## BiSbTe3 (P2/m), substitutional Sn impurity at the Sb site (Sn_{Sb}), alloy with ordered site occupancies
HSE06 results
remark: this method missed its lab check
upper limit of the stable charge-state range: 0.00 e
lowest stable defect charge state: -1 e

## diamond-cubic Ge (Fd-3m), Ti on Ge's site
HSE06 results
remark: a further charge may be stable; this method missed its lab check
upper limit of the stable charge-state range: 0.00 e
lowest stable defect charge state: -1 e

## 2H-WSe2 (P63/mmc), substitutional Ca impurity at the W site (Ca_{W})
HSE06 results
remark: a further charge may be stable
upper limit of the stable charge-state range: 0.00 e

## α-Ga2O3 (R-3c), substitutional Re impurity at the Ga site (Re_{Ga})
DD-RSH-CAM results
remark: a further charge may be stable
upper limit of the stable charge-state range: 4 e
lowest stable defect charge state: 0.00 e

## InAl3As4 (P-43m), W on In's site, an ordered alloy
r2SCAN with HSE06 band edges results
remark: a further charge may be stable
upper limit of the stable charge-state range: 1 e
lowest stable defect charge state: -1 e

## rhombohedral YOF (R-3m), substitutional Ir impurity at the Y site (Ir_{Y})
DD-RSH-CAM results
remark: the carriers may be the host's own; a charge may not be stable; a further charge may be stable
upper limit of the stable charge-state range: 4 e

## rhombohedral AlLaO3 (R-3c), substitutional Rh impurity at the La site (Rh_{La})
HSE06 results
remark: a charge may not be stable
upper limit of the stable charge-state range: 3 e
lowest stable defect charge state: -3 e

## stibnite Sb2S3, substitutional C impurity at the Sb site (C_{Sb}), 4c site, 5-fold coordinated by sulfur, average site–S distance 2.70 Å
DD-RSH-CAM results
remark: this method missed its lab check
upper limit of the stable charge-state range: 1 e
lowest stable defect charge state: -1 e

## ordered Ga0.25Al0.75P (P-43m), substitutional Hf impurity at the Ga site (Hf_{Ga}), alloy with ordered site occupancies
r2SCAN with HSE06 band edges results
remark: a further charge may be stable; this method missed its lab check
upper limit of the stable charge-state range: 1 e
lowest stable defect charge state: 0.00 e

## alpha-Bi2Se3, interstitial K atom (K_{i})
DD-RSH-CAM results
remark: a lower state may be missing; this method missed its lab check
upper limit of the stable charge-state range: 1 e
lowest stable defect charge state: 0.00 e

## Al5Y3O12 garnet, substitutional Co impurity at the Y site (Co_{Y})
r2SCAN with HSE06 band edges results
remark: the carriers may be the host's own; a charge may not be stable; a further charge may be stable; this method missed its lab check
upper limit of the stable charge-state range: 2 e

## rhombohedral TiBaO3 (R3m), substitutional Ca impurity at the Ba site (Ca_{Ba})
r2SCAN with HSE06 band edges results
remark: the carriers may be the host's own; a charge may not be stable; a further charge may be stable
upper limit of the stable charge-state range: 2 e

## zinc-blende ZnS (F-43m), substitutional Cu impurity at the Zn site (Cu_{Zn})
DD-RSH-CAM results
remark: a further charge may be stable; this method missed its lab check
upper limit of the stable charge-state range: 0.00 e
lowest stable defect charge state: -1 e

## CaF2 (Fm-3m), interstitial Co atom (Co_{i})
r2SCAN with HSE06 band edges results
remark: a lower state may be missing; the carriers may be the host's own; a charge may not be stable; a further charge may be stable
upper limit of the stable charge-state range: 3 e

## orthorhombic ZrPbO3, substitutional Nb impurity at the Pb site (Nb_{Pb}), Wyckoff letter h, multiplicity 4, 8-fold coordinated by O, mean bond length 2.73 Å
HSE06 results
remark: a further charge may be stable
upper limit of the stable charge-state range: 3 e
lowest stable defect charge state: -5 e

## 2H-MoSe2 (P63/mmc), substitutional Ce impurity at the Mo site (Ce_{Mo})
DD-RSH-CAM results
remark: not checked against measurements
upper limit of the stable charge-state range: 0.00 e
lowest stable defect charge state: -2 e

## zinc-blende GeSi (F-43m), Pd on Ge's site
DD-RSH-CAM results
upper limit of the stable charge-state range: 1 e

## ZnTe, interstitial Mn atom (Mn_{i})
DD-RSH-CAM results
remark: a lower state may be missing; this method missed its lab check
upper limit of the stable charge-state range: 2 e

## ordered Mg0.5Zn0.5O (Pmc21), interstitial F atom (F_{i}), alloy with ordered site occupancies
DD-RSH-CAM results
remark: a lower state may be missing; the guest may have taken a host atom's site; this method missed its lab check
upper limit of the stable charge-state range: 1 e

## 3R-MoS2 (R3m), substitutional Ca impurity at the Mo site (Ca_{Mo})
HSE06 results
remark: a further charge may be stable
upper limit of the stable charge-state range: 0.00 e

## Ga3AlP4 (P-43m), S on P's site, an ordered alloy
r2SCAN with HSE06 band edges results
remark: a further charge may be stable; this method missed its lab check
upper limit of the stable charge-state range: 1 e
lowest stable defect charge state: 0.00 e

## rhombohedral Bi2Te3 (R-3m), interstitial Zn atom (Zn_{i})
DD-RSH-CAM results
remark: a further charge may be stable; a lower state may be missing; this method missed its lab check
upper limit of the stable charge-state range: 2 e
lowest stable defect charge state: 0.00 e

## Zn4SeS3 (P-43m), interstitial Al, an ordered alloy
r2SCAN with HSE06 band edges results
remark: a lower state may be missing; a further charge may be stable
upper limit of the stable charge-state range: 3 e
lowest stable defect charge state: -1 e

## zinc-blende GaP (F-43m), Ba on Ga's site
HSE06 results
remark: not checked against measurements
upper limit of the stable charge-state range: 1 e
lowest stable defect charge state: -1 e